{"compound": "Mg₃BaGe₂", "space_group": "C2/m, No. 12", "method": "r2SCAN meta-GGA", "bulk modulus K [GPa]": 45}
{"compound": "Cu(111)/hexagonal CdSe(0001)A stack, coincidence cell 2", "method": "r2SCAN+rVV10 with HSE06 band edges", "remark": "this method failed a lab check: a barrier's change between two metals on one substrate", "n-type Schottky barrier height [eV]": 0.0800, "p-type Schottky barrier height [eV]": 1.38, "expt.": "Cu on CdSe: Schottky barrier for electrons = 0.33 eV (300 K)"}
{"compound": "interface of Al₀.₈₁₂₅Ga₀.₁₈₇₅P with AlP (substrate: Al₀.₈₁₂₅Ga₀.₁₈₇₅P(001))", "method": "HSE06+SOC", "CBO (AlP relative to Al₀.₈₁₂₅Ga₀.₁₈₇₅P) [eV]": -0.103, "VBO (Al₀.₈₁₂₅Ga₀.₁₈₇₅P relative to AlP) [eV]": 0.0999, "theoretical Eg(Al₀.₈₁₂₅Ga₀.₁₈₇₅P) [eV]": 2.24, "theoretical Eg(AlP) [eV]": 2.24}
{"compound": "P63/mmc Mg3BN3(10-12) on P42/nmc HfO2(001), fit 2", "method": "r2SCAN+rVV10 with HSE06 band edges", "VBO (Mg₃BN₃ relative to HfO₂) [eV]": 2.63, "CBO (Mg₃BN₃ relative to HfO₂) [eV]": -1.10}
{"compound": "film of Au(100) on BaSiO₃(001)", "method": "r2SCAN+rVV10", "remark": "this method failed a lab check: work of separation", "work of separation per unit area [J/m²]": 0.694}
{"compound": "SrPt2Al2", "space_group": "I4/mmm", "system": "(105) surface", "method": "r2SCAN meta-GGA", "work function Φ [eV]": 3.22}
{"compound": "film of MgPdF₆(112̄0) on tetragonal GeO₂(100)", "method": "r2SCAN+rVV10", "work of separation per unit area [J/m²]": 0.620, "shortest interfacial contact distance [Å]": 2.00, "interface dipole (ID) [eV]": -0.261}
{"compound": "film of NaYS₂(101̄4) on GaAs(100)", "method": "r2SCAN+rVV10 with HSE06 band edges", "VBO (NaYS₂ relative to GaAs) [eV]": -2.25, "CBO (NaYS₂ relative to GaAs) [eV]": -0.370}
{"compound": "film of V₂GaC(0001) on La₂Si₂O₇(001)", "method": "r2SCAN+rVV10", "remark": "this method failed a lab check: work of separation", "work of separation per unit area [J/m²]": 1.68}
{"compound": "film of GdGaO₃(001) on LaTaO₄(100), coincidence cell 2", "method": "r2SCAN+rVV10 with HSE06 band edges", "remark": "4f levels left out", "VBO (GdGaO₃ relative to LaTaO₄) [eV]": 0.435, "CBO (GdGaO₃ relative to LaTaO₄) [eV]": 1.26}
{"compound": "I41/a SrWO4(112) on P-1 HfZrO4(001) [baddeleyite (001)]", "method": "r2SCAN+rVV10", "work of separation per unit area [J/m²]": 1.56, "shortest interfacial contact distance [Å]": 2.02, "interface dipole (ID) [eV]": -0.217}
{"compound": "film of cubic TaN(100) on RbAlF₄(001)", "method": "r2SCAN+rVV10", "shortest interfacial contact distance [Å]": 3.32, "interface dipole (ID) [eV]": 0.518}